First-principles data

| compound | space group | system | method | remark | result |
|---|---|---|---|---|---|
| CaMoO4 | I41/amd | - | DFT (r2SCAN) | doubtful | hole mass (harmonic mean over directions) 8.709 m_e |
| antifluorite Li2Se | Fm-3m | +1.5% biaxial strain in the (001) plane, other dimensions held | GLLB-SC | - | hole mass (harmonic mean over directions) 0.683 m_e |
| c-BAs | - | +3% biaxial strain in the (001) plane, other dimensions held | DFT (r2SCAN) | - | hole mass (harmonic mean over directions) 0.206 m_e; energy relative to the unstrained cell 24.94 meV/atom; mean in-plane stress, positive in tension 9.470 GPa |
| GaAlP2 | P-4m2 | -1% biaxial strain in the (001) plane | LDA+SOC | - | hole mass (harmonic mean over directions) 0.315 m_e |